According to SevenNet-0 (machine-learned potential), the Ga2SeY2(11-20) surface [No. 166] (8.2-Å-thick slab) has a surface formation energy of 0.85 J/m2.
According to r²SCAN+SOC, La_i^0 in AuLa2Mg4Ni [No. 38] (32-atom simulation cell, with respect to the elemental phases) has an E_form of 2.52 eV.
According to DFT (r2SCAN), a neutral Ag vacancy in MgLaAgSi2 [I-4m2] (25-atom cell) has a density of states within about 0.4 eV of the Fermi energy of 0.346 states/eV per atom.
According to DFT (r2SCAN), Al3PAsSb [C2221] (remark: doubtful) has a CBM effective mass of 0.31 m₀.
At the MACE-MPA-0+D3(BJ) (machine-learned potential) level, the GeMg2O4(0 1 0) surface [No. 55] (18.0-Å-thick slab) shows a surface formation energy of 1.62 J/m2.
At the N12 level, As2Ba4BiSbZn2 [No. 6] (remark: doubtful: it includes the strain energy of another functional's geometry) shows a formation energy of -0.71 eV/atom.
At the DFT (LDA) level, Te_As in Al2AsP [No. 115] (1 out of 8) shows a theoretical largest eigenvalue gap in the neighborhood of the Fermi level of 1.200 eV and a theoretical occupied-unoccupied gap of 0.000 eV.
At the DFT-PBEsol level, Se_In^0 in a sheet of InSb2Se (36 atoms per supercell) shows a separation of the outermost nuclei along the surface normal of 5.441 Å, a mean outward relaxation of the nearest neighbours around the defect of 0.246 Å and a maximum atomic displacement in the host lattice of 0.248 Å.
At the PBEsol+DMFT level, Co8Fe4Ge3Si [No. 221] shows a theoretical VBM–CBM gap of 0.00 eV.
According to DFT (r2SCAN), the Au3Pd2Sn2(0 1 0) surface [No. 12] (3.5-Å-thick slab) (remark: doubtful: it includes the strain energy of another functional's geometry) has a surface formation energy of 0.90 J/m2.
At the DFT (r2SCAN) level, GaRh4Sc2Zn [No. 123] shows an average volume per atom of 14.9 Å^3/atom.
At the r²SCAN+D3(BJ) level, V_Hf^0 (site 2 of 4) in Hf4Se5Te5Zr [No. 156] (45 atoms per supercell) shows a mean outward relaxation of the nearest neighbours around the defect of 0.373 Å and a maximum atomic displacement in the host lattice of 0.834 Å.
According to hybrid DFT (HSE06), Mo3Se4Te4V [No. 1] has a density of states within about 0.4 eV of the Fermi energy of 0.266 states/eV per atom, a spin polarization around the Fermi energy of -10.51 % and a maximum spin magnetic moment on a single atom of 1.463 μB.
According to vdW-DF3-opt1, the AlNiPdTi(1 1 0) surface [No. 216] (12.8-Å-thick slab) has a vacuum work function of 4.48 eV.
According to r²SCAN+SOC, Al_Ga in GaTeY2 [No. 15] (1 out of 10) (remark: doubtful: it includes the strain energy of another functional's geometry) has a substitution energy of 0.49 eV.
At the DFT-PBEsol level, the Pb6S5(1 1 0) surface [No. 12] (11.8-Å-thick slab) shows a surface formation energy of 0.34 J/m2.
At the r²SCAN+D3(BJ) level, a sheet of In2Ga2Se3Te [Pm] (1 layer) shows a formation energy of -0.54 eV/atom.
According to DFT-PBEsol, the (101) surface of ScCuOS [P4/nmm] (16.5 Å film) has a conduction band minimum below the vacuum level of 3.13 eV.
According to r²SCAN+D3(BJ)-ATM, Br_Cl in AuBa2ClO2 [No. 166] (1 out of 7) has a substitution energy of 0.38 eV.
At the hybrid DFT (HSE06) level, the LaPt2SiZn(1 0 0) surface [No. 129] (6.3-Å-thick slab) shows a theoretical VBM–CBM gap of 0.00 eV.
At the TM level, GeO5Y2 [No. 15] shows a theoretical largest eigenvalue gap in the neighborhood of the Fermi level of 4.142 eV and a theoretical occupied-unoccupied gap of 4.142 eV.
According to r²SCAN+rVV10, V_Zr^0 (site 1 of 4) in CrN8Zr7 [No. 166] (48-atom simulation cell, with respect to the elemental phases) (remark: doubtful: it includes the strain energy of another functional's geometry) has an E_form of 3.10 eV.
According to HSE12, a neutral N-on-C antisite in Y8C3N [R-3m] (24-atom cell) has a density of states within about 0.4 eV of the Fermi energy of 0.396 states/eV per atom.
According to hybrid DFT (HSE06), orthorhombic GeN2Zn [No. 33] has a theoretical largest eigenvalue gap in the neighborhood of the Fermi level of 3.277 eV and a theoretical occupied-unoccupied gap of 3.277 eV. In the lab, GeN2Zn (Pna21) shows a band gap of 3.2 eV.
At the MACE-MPA-0 (machine-learned potential) level, Be3HgMgTe6Zn [No. 8] shows an average volume per atom of 28.0 Å^3/atom.
At the hybrid DFT (HSE06) level, the AsAuCa(11-20) surface [No. 187] (6.5-Å-thick slab) (remark: doubtful: the k-mesh, or the interpolation on it, may be too coarse) shows a density of states within about 0.2 eV of the Fermi energy of 0.155 states/eV per atom.
At the DFT (r2SCAN) level, Sn_Ge^0 (site 4 of 5) in Ge5Se2Sn2Te5 [No. 8] (42 atoms per supercell) shows a mean outward relaxation of the nearest neighbours around the defect of 0.087 Å and a maximum atomic displacement in the host lattice of 0.115 Å.
According to DFT (r2SCAN), Au4Ag2CdSn2 [Cm] has a density of states within about 0.4 eV of the Fermi energy of 0.304 states/eV per atom.
At the DFT (r2SCAN) level, Mg_Si in Fe2MnSi [No. 225] (1 out of 8) (remark: doubtful) shows a density of states within about 0.4 eV of the Fermi energy of 0.613 states/eV per atom, a spin polarization around the Fermi energy of 87.03 %, a net spin magnetisation per cell of 22 μB and a maximum spin magnetic moment on a single atom of 2.930 μB.
According to PET-OMat-S (machine-learned potential), the Ca5GaZn4(1 0 1) surface [No. 123] (14.2-Å-thick slab) has a surface formation energy of 0.71 J/m2.
At the DFT-PBEsol level, P_S in KRb3S2 [No. 115] (1 out of 8) shows a net spin magnetisation per cell of 1 μB and a maximum spin magnetic moment on a single atom of 0.709 μB.
According to hybrid DFT (HSE06), V_P^0 in Al2Cs2O9P2 [No. 2] (45-atom simulation cell, with respect to the elemental phases) (remark: doubtful: it includes the strain energy of another functional's geometry) has an E_form of 12.87 eV.